Calculated properties

amorphous gallium zinc oxide with an atomic Ga:Zn ratio of 1:5, pristine
functional: r²SCAN ΔSCF
remark: such values missed their lab check; a learned potential made the glass
mean over 7 quenched samples of the change in the mean EB(O 1s) − EB(Ga 2p) relative to crystalline β-Ga2O3: -0.18 eV
Δ⟨EB(O 1s) − EB(Ga 2p)⟩ relative to crystalline β-Ga2O3, minimum of 7 quenched samples: -0.28 eV
change in the mean O 1s − Ga 2p binding-energy difference relative to crystalline β-Ga2O3, highest of 7 quenched samples: -0.06 eV
between-sample variability (1 s.d.) of the shift in the mean O 1s binding energy referenced to Ga 2p, for 7 quenched samples: 0.07 eV
Δ⟨BE(O 1s) − BE(Zn 2p)⟩ vs crystalline ZnO, mean of 7 quenched samples: -0.30 eV
Δ(mean ΔBE O 1s − Zn 2p) vs crystalline ZnO, lowest among 7 quenched samples: -0.42 eV